## SrSbO3 (P2_1/c)
HSE results
theoretical VBM–CBM gap: 2.0 eV

## HoCuAs2 (P4/nmm)
r²SCAN results
imaginary part of the dielectric constant due to interband transitions at 0.5 eV: 24
imaginary part of the dielectric constant due to interband transitions at 0.75 eV: 20
imaginary part of the dielectric constant due to interband transitions at 1 eV: 12
imaginary part of the dielectric constant due to interband transitions at 1.25 eV: 11
imaginary part of the dielectric constant due to interband transitions at 1.5 eV: 11
imaginary part of the dielectric constant due to interband transitions at 2 eV: 12

## Fe4OF7 (Cm)
r2SCAN+U results
magnetization M: 0.6 Bohr magnetons per atom

## EuBaLiO3 (Cmcm), 151Eu Mössbauer effect
r²SCAN results
Eu isomer shift relative to EuF3: 2.0 mm/s

## Mn2CdCl6 (P-31m)
r2SCAN+U+rVV10 results
DOS effective mass md* of the conduction band: 0.59 m_0
effective density of states at the conduction band edge at room temperature: 1.1e+19 cm⁻³
separation between the lowest conduction band and the next one of the same spin: 0.40 eV
hole effective mass: 5.5 m_0
hole DOS mass mdh: 11 m_0
valence-band effective DOS at room temperature: 9.3e+20 cm⁻³

## Sn3Ba4O10 (I4/mmm)
r²SCAN results
DOS effective mass md* of the conduction band: 0.37 m_0
effective density of states at the conduction band edge at room temperature: 5.6e+18 cm⁻³
energy difference between the first and second conduction bands: 1.27 eV
hole effective mass: 4.2 m_0
hole DOS mass mdh: 8.1 m_0
valence-band effective DOS at room temperature: 5.8e+20 cm⁻³

## CaAl2O4 (calcium monoaluminate) (P2_1/m)
r²SCAN results
Pugh ratio (K/G): 1.69
speed of sound (longitudinal): 9.13 km s⁻¹
transverse speed of sound: 5.25 km s⁻¹
Debye sound velocity vD: 5.83 km s⁻¹
Debye temperature θD: 797 K
κL,min: 2.3 W m-1 K-1

## C10H8N4O6V (P21)
r2SCAN+rVV10 shifted to the HSE06 gap results
zero-frequency electronic refractive index: 1.78
high-frequency dielectric constant: 3.16
RI at 589 nm: 1.83
optical birefringence (λ → ∞): 0.171
birefringence (λ = 589 nm): 0.189
Abbe's number: 16